Simulation summary

[harmonic transition-state theory on RPBE//rev-vdW-DF2] the reaction SiH3N(CH3)2* → N(CH3)2* + SiH3* on Si-terminated PtSi(011) (axes b < a < c) precovered with 3.8 N(CH3)2 per nm², 1.58 nm² cell (remark: may be too fast, as any rise to the separated fragments isn't counted; the reactant is unbound in this method, so this means little): log10(k_f/s⁻¹) at 200 °C = 9.8, log10(k_f/s⁻¹) at 300 °C = 10.3, log10(k_f/s⁻¹) at 400 °C = 10.7
[PBEsol ΔSCF on r²SCAN+rVV10 geometries] TiN(111) slab capped by a complete layer of NH in place of the next N plane, surface Ti atom (bonded to 3 N, and to 2 Cl of the adsorbate; 1.0 Å above the adsorbate-free surface's top heavy atom) beside reacted Cl2 (split into 2 × Cl (on Ti)), adsorbed at an areal density of 1.08/nm² (remark: its lab check passed, but had no case like this; an idealized termination; its calibration, in a metal, may not carry over; other products may be lower): BE(Ti 2p3/2) relative to the Fermi edge with single-line experimental calibration = 455.67 eV
[PBEsol] perovskite SrHfO3 with 1 Bi for Sr and 1 Li for Sr in 8 formula units, lowest arrangement found, stress-free, space group Pm, pseudocubic axes a ≤ b ≤ c (remark: not checked against measurements): cell parameter a = 4.048 angstrom, b = 4.055 angstrom, unit-cell edge length c = 4.079 angstrom, V/f.u. = 66.97 Å3, mean interoctahedral B–X–B bond angle = 154.5 deg, largest departure of a unit-cell angle from 90° = 0.7 deg
[RPBE//rev-vdW-DF2] Ni(acac)2 adsorbed on Al-terminated NiAl(100), acac: acetylacetonate (remark: the same calculation in rev-vdW-DF2 missed its lab check on binding energies): harmonic Gibbs free energy of adsorption at 10 Pa and 200 °C = -2.17 eV, harmonic Gibbs free energy of adsorption at 10 Pa and 300 °C = -1.81 eV, harmonic Gibbs free energy of adsorption at 10 Pa and 400 °C = -1.45 eV
[r²SCAN+rVV10 on r²SCAN geometries] β-phase Si3N4(0001) with NH2 at 6.0 and NH at 6.0 per nm², following replacement of 6.0 NH2 per nm² with Cl, one impact of a neutral 50 eV Ar atom, θ = 0°, impact point 0.1 Å from the uppermost Si atom, impact parameter 1.00 Å to an Cl at +1.7 Å and 0.10 Å to an Si at −0.1 Å relative to the top, T_s = 0 K, at the instant of maximum projectile force (remark: not checked against measurements; one trajectory, not a mean): potential energy with respect to the substrate at rest and the projectile at infinite separation = 16.04 eV
[PBEsol ΔSCF on r²SCAN+rVV10 geometries] pristine GaN (10-10) facet, surface N atom (bonded to 3 Ga, and to Al of the adsorbate; level with the adsorbate-free surface's top heavy atom) beside intact adsorbed AlMe2Cl, adsorbed at an areal density of 1.01/nm² (remark: its lab check passed, but had no case like this; at best metastable, as a reacted form is lower): N 1s BE (vs. E_vac of the adsorbate-free surface, one-point calibration to experiment) = 401.86 eV, N 1s core-level shift with respect to the substrate line = -0.22 eV
[RPBE//rev-vdW-DF2] SiHCl2/CO-covered δ-Ni2Si(100) (b < a < c, Ni-terminated, 5.7 CO/nm²), lateral cell area: 1.05 nm² (remark: the same calculation in rev-vdW-DF2 missed its lab check on clean surfaces; the layer rearranges into a higher form than its reference, and a lower one may exist): formation energy taking HCl(g), SiH4(g) and H2(g) as reference states = -1.48 eV, ΔE_ads relative to the clean surface (positive = weaker adsorption) = 0.85 eV
[HSE06 on r²SCAN geometries] amorphous phase of In-Ga-Zn-O with 4:1:1 cation stoichiometry, Ga atom (neighbours O at 1.84, 1.85 and 1.87 Å; H at 1.59 Å; nearest metal Ga at 3.27 Å; 1.59 Å from the defect) at an O vacancy holding one H (charge +1; as H on metal; the missing O was bonded to 2 In and 1 Ga; nearest metals Ga at 1.7 Å, In at 2.4 Å, In at 2.6 Å, In at 3.3 Å and In at 3.6 Å) (remark: such values missed their lab check; a learned potential made the glass; the sign means little, as η is near 1): ⁷¹Ga quadrupolar coupling constant C_Q = 9.2 MHz, EFG asymmetry parameter η = 0.97
[HSE06] zinc-blende GaP (space group F-43m), Rh on Ga's site, net spin 3 μB at charge -1 and 2 μB at charge -2 (remark: such barriers missed their lab check, and real ones can be far lower): Marcus barrier for conduction-band electron capture by the -1 charge state = 0.09 eV
[CCSD(T)//ωB97X-D3(BJ)] gas-phase dissociative electron attachment e⁻ + NiCpF → NiF + Cp⁻ (remark: not checked against measurements): 0 K thermochemical limit for the reaction = 2.22 eV
[r²SCAN+rVV10] clean W(110), N atom (bonded to H, C and N, and to W of the surface) of intact adsorbed benzotriazole, adsorbed at an areal density of 0.88/nm²: nitrogen–hydrogen bond length = 1.02 angstrom, nitrogen–carbon bond length = 1.44 angstrom, d(N–N) = 1.53 angstrom, d(N–W_surf) = 2.20 angstrom, z coordinate relative to the highest non-hydrogen atom of the slab without adsorbate = 2.1 angstrom
[PBEsol] surface-hydroxylated α-Al2O3(0001) with bridge-bonded OH at an areal density of 15.3 nm⁻², band of the O-H stretch of hydrogen-bonded OH bonded to two Al and Ru (the higher in wavenumber of 2 such; one mode per cell) at the reacting site after the step O-H* + Ru(EtCp)2 → O-Ru(EtCp)* + EtCpH, A_cell = 1.4 nm² (remark: such values missed their lab check in r2SCAN+rVV10; the product may have lower forms): harm. freq. = 3438 cm-1
[HSE06] ordered Ge0.25Si0.75 (space group P-4m2, tetragonal), Na incorporated on the Ge sublattice, alloy with an ordered atomic arrangement (remark: this method missed its lab check on levels): emission linewidth at 300 K for electron capture by the +1 charge state = 0.23 eV
[DD-r²SCAN] monoclinic HfO2 (space group P21/c), Sn on Hf's site next to interstitial Cu, in its lowest form at each charge (remark: not checked against measurements): lowest principal elastic dipole moment at charge +1 and E_F = E_v (positive sign: defect expands the lattice) = 3.3 eV, middle of the three eigenvalues of the elastic dipole P, charge state q = +1, Fermi level pinned at the VBM, P > 0 for expansion = 9.7 eV, largest principal elastic dipole component, q = +1, Fermi level referenced to and set at the VBM (positive sign for lattice dilation) = 12.0 eV
[binary-encounter-Bethe (BEB) theory on G0W0 levels//ωB97X-D3(BJ)] gaseous SF, name: sulfur monofluoride (remark: not checked against measurements): 100 eV total electron ionisation (EI) cross-section = 4.48 Å², 200 eV total electron ionisation (EI) cross-section = 3.70 Å², 500 eV total electron ionisation (EI) cross-section = 2.26 Å², 1000 eV total electron ionisation (EI) cross-section = 1.39 Å²
[r²SCAN+rVV10] Ge(111), with one H on each top Ge atom, etch step (*Ge)Ge(OH)3 + H2O(g) + NH3(g) → *GeH + Ge(OH)4(g) + NH3(g) (H2O breaking the last Ge-Ge back bond, with NH3 as the proton's relay; once the site has reacted with 2 H2O), 1.25 nm² cell (remark: may include the relief of strain in an etched pit): bond length d_Ge–H in the product for the bond formed in the reaction = 1.53 angstrom
[optB86b-vdW on r²SCAN geometries] RuTi (space group Pm-3m, cubic), Fe diffusion by exchange with a vacancy, replacing ruthenium, with a ruthenium-site vacancy as its partner (remark: not checked against measurements; an upper bound; activation energies built on it missed their lab check): barrier to long-range 3D migration = 4.09 eV, highest transition-state energy among the impurity hops, referenced to the ground-state impurity–vacancy complex = 3.43 eV
[r2SCAN] amorphous phase of In-Ga-Zn-O with 2:1:1 cation stoichiometry, O atom (bonded to 3 In and 1 Zn; 3.08 Å from the defect) at interstitial H (charge -1; as H on metal; nearest metals In at 1.8 Å, In at 2.7 Å, Zn at 2.8 Å, Zn at 2.9 Å and Zn at 3.5 Å) (remark: such values missed their lab check; a learned potential made the glass; usually not the lowest form at this charge): nuclear quadrupole coupling constant C_Q of ¹⁷O = -1.41 MHz, EFG asymmetry parameter η = 0.61
[r²SCAN+rVV10] O-deficient orthorhombic Pca2_1 ZrO2 with uncompensated vacancies on 1.56% of the O sites, in its most stable orientation for a coherent match to the (111) plane of the polar polymorph under -2% biaxial strain, Zr32O63 supercell (remark: not checked against measurements): short lattice constant of the pseudocubic cell = 5.029 angstrom, intermediate pseudo-cubic cell parameter = 5.038 angstrom, longest pseudocubic lattice constant = 5.221 angstrom
[PBEsol] diffusion of the pair of substitutional B and a vacancy on Si sites along the coincidence interface of tetragonal MoSi2(110) with N-terminated TiN(111), 4:9 supercell match, relative rotation 0.1°, with the strain (0.9% and 0.6%) applied to TiN (remark: the same calculation in r2SCAN missed its lab check; an idealized interface): diffusion barrier along [-111] = 1.79 eV, in-plane migration barrier perpendicular to [-111] = 1.79 eV, lowest-direction migration energy relative to bulk = 1.18 eV, migration barrier in the easiest direction minus the bulk's, plus the segregation energy = -0.42 eV
[rev-vdW-DF2] bare SnO2(110) in the rutile structure, ordered monolayer of the amine C12H27N (R-NH2 → RNH2*, R = dodecyl), areal density 3.11 nm⁻², 2-molecule supercell (remark: not checked against measurements; sensitive to the slab's thickness): grafting energy per molecule from the vapour onto the ungrafted surface (favourable when negative) = -2.66 eV, reaction energy per unit area relative to the uncoated surface and gas-phase molecules (negative = favorable) = -8.3 eV/nm²
[HSE06] SiO2 on Si0.5Ge0.5(001) strained to Si, Si dangling bond (backed by two Si and one Ge, a centre of the Pb family) near the interface, 0.9 Å into the Si0.5Ge0.5 from interface 1, total charge +1, reaction: Si-H → bare Si + H in a nearby bond (remark: one path at one site in one model; the products have a lower arrangement; this method missed its lab check): E_FS relative to neutral passivated site + hole at Si0.5Ge0.5 VBM = 2.25 eV
[r²SCAN+rVV10] B adatom on Ir(100): nearest-neighbour distance to Ir at the preferred adsorption site = 2.09 angstrom, Δz from the clean surface's topmost atom, at the most stable binding site = 0.78 angstrom, Bader charge in the ground-state adsorption site = 0.23 e, magnitude of the Hirshfeld atomic spin population N↑ − N↓ of the adatom at the minimum-energy site = 0.00 μ_B
[HSE06] baddeleyite (zirconium dioxide), Ga incorporated on the Zr sublattice next to N incorporated on the O sublattice, charge +1, spin 1/2, on the O site with 3 Zr at a mean 2.09 Å, about C1 symmetry, nucleus: Zr with 7 O at 2.01 to 2.38 Å and 1 N at 2.95 Å, 2.95 Å from the atom with the most spin (remark: this charge is never the stable one; the isotropic part is numerically unsure by about 3 MHz; the isotropic part lacks core polarization): isotropic component of the ⁹¹Zr hyperfine tensor = -4.46 MHz
[PBEsol] polar orthorhombic (Pca21) Hf0.5Zr0.5O2 with Sc on 9.38% of the cation sites and P on 9.38% of the cation sites, stress-free, one quasi-random Hf13Zr13Sc3P3O64 cell (remark: not checked against measurements): bulk modulus (Voigt–Reuss–Hill average) = 175 GPa, polycrystalline shear modulus in the Hill approximation = 71 GPa
[r2SCAN] amorphous In-Ga-Zn oxide (In:Ga:Zn = 2:1:3), O atom (bonded to 1 Ga and 3 Zn; 3.24 Å from the defect) at an O vacancy holding one H (charge -1; as H on metal; the missing O was bonded to 3 In; nearest metals In at 2.1 Å, In at 2.6 Å, In at 2.6 Å, Ga at 2.6 Å and Ga at 3.1 Å) (remark: not checked against measurements; a learned potential made the glass; the structure isn't a minimum in HSE06; it may ionize in a larger cell; metals trap two of the electrons, and in HSE06 such forms are almost never as stable as charge +1; without the cell's charged background, about 0.2 eV higher per unit of positive charge; with the core hole its sign may differ): O 1s binding energy shift in the initial-state approximation, relative to the O mean in the pristine film = -0.12 eV, initial-state O 1s core-level binding energy shift relative to the same atom in the defect-free structure = -0.07 eV
[r²SCAN+rVV10] bare Si(100)-p(2×2) with asymmetric dimers, reaction ZrCp(NMe2)3 → Zr(C5H5)(NMe2)2* + NMe2* (dissociative adsorption), lateral cell size 1.18 nm² (remark: crowded by its periodic images): TS bond length of the new Zr-Si bond = 2.81 angstrom, TS bond length of the new N-Si bond = 1.81 angstrom, TS bond length of the scissile Zr-N bond = 3.14 angstrom
[r²SCAN+rVV10//rev-vdW-DF2] reaction Hf(NH2)Cp2Cl* → Hf(HCl)Cp2(NH)* on Hf/N-terminated HfN(100) (remark: the same calculation in rev-vdW-DF2 missed its lab check; the barrier may be far too high, as the path may not begin at the reactant's lowest pose; the path's real top is probably higher; probably too high; only an estimate, as no saddle converged; a reactant or product has no intact minimum): E_a from the adsorbed reactant = 4.26 eV
[PBEsol ΔSCF on HSE06 geometries] orthorhombic Hf0.5Zr0.5O2(100) on amorphous SiO2, Hf atom (bonded to 7 O at 2.03 to 2.57 Å; 3.7 Å from the defect's centre; 1.0 Å into the orthorhombic Hf0.5Zr0.5O2 from the interface) at an O vacancy with added 2 H (charge +4; 0.7 Å into the amorphous SiO2 from the interface) in a stack (remark: atoms' shifts narrowly missed their lab check; one small model of the interface; the alloy is an ordered stand-in; the passivant doesn't stay bonded at the defect; the frozen core made Hf's shifts 21% too large in test molecules): Hf 4f BE shift with respect to the mean line of pristine o-Hf0.5Zr0.5O2 = 1.53 eV, initial-state part of the Hf 4f shift relative to the mean line inside the orthorhombic Hf0.5Zr0.5O2 without the defect = 1.43 eV, final-state relaxation contribution to the Hf 4f binding energy shift relative to the average for atoms inside pristine orthorhombic Hf0.5Zr0.5O2 = 0.10 eV
[r2SCAN] Al6Re (space group Cmcm), interstitial O next to a vacancy of Re (remark: not checked against measurements; probably only metastable against splitting into two defects): relative formation energy of O (most stable site = 0) under extreme Al-rich conditions, at which a native defect forms at no energy cost = 0.40 eV, relative formation energy of O (most stable site = 0) under extreme Re-rich conditions, at which a native defect forms at no energy cost = 3.08 eV, relative formation energy of O (most stable site = 0) at chemical potentials midway between the two limits = 1.74 eV
[r²SCAN+rVV10//rev-vdW-DF2] reaction SiH3N(CH3)2* → N(CH3)2* + SiH3* on Si-terminated C54-TiSi2(111) precovered with 3.9 (Cp) per nm², lateral cell area: 1.82 nm² (remark: the same calculation in rev-vdW-DF2 missed its lab check on clean surfaces' barriers; it may split as it lands; the layer has a lower arrangement that the search missed; the surface itself rearranges; the layer rearranges into a higher form than its reference, and a lower one may exist; getting through the layer probably has a higher barrier): E_a from the adsorbed reactant = 1.12 eV
[rev-vdW-DF2] reaction H2* → 2 H* on Ru(10-15) precovered with 1.8 dmpd per nm², 1.69 nm² cell, dmpd: 2,4-dimethylpentadienyl (remark: this method missed its lab check on clean surfaces' barriers): transition-state energy relative to the separately adsorbed products = 0.76 eV